DFT results

aqueous [La(OH)(H2O)7]²⁺, dodecahedral, singlet
functional: ωB97M-V/SMD//B3LYP-D4 with no outer waters
La–OH Wiberg bond index: 0.63
smallest Wiberg bond order among the La–OH2 bonds: 0.22
max. WBI(La–OH2): 0.25